DFT results

| formula | case | method | remark | result |
|---|---|---|---|---|
| amorphous InGaZn4O7 capped with amorphous Al2O3 | O atom (bonded to 2 Al at 1.73 to 1.78 Å and 1 Zn at 1.91 Å; 2.9 Å from the defect's centre; 0.8 Å into the amorphous Al2O3 from the interface) at an O vacancy with added 2 H (charge +2; 0.1 Å into the amorphous Al2O3 from the interface) in a stack | PBEsol ΔSCF on HSE06 geometries | atoms' shifts narrowly missed their lab check; one small model of the interface; includes a wider rearrangement of the stack; atoms move off their sites | O 1s core-electron binding energy shift (ΔCEBE), zeroed at the interior average of the amorphous Al2O3 film without the defect 0.32 eV; ΔE_init(O 1s) relative to the mean binding energy inside defect-free a-Al2O3 0.64 eV; final-state contribution to the O 1s core-level shift relative to the mean line inside defect-free amorphous Al2O3 -0.32 eV |
| outward diffusion of S at the Ta(110) surface | 1.6 S atoms/nm², from its most stable site 2.15 to 4.3 Å deep to that up to 2.15 Å deep | rev-vdW-DF2 + harmonic transition-state theory | not checked against measurements; the saddle leads to a state with a displaced host atom | log₁₀(k/s⁻¹) at 200 °C -4.4; log₁₀(k/s⁻¹) at 300 °C -1.4; log₁₀(k/s⁻¹) at 400 °C 0.8 |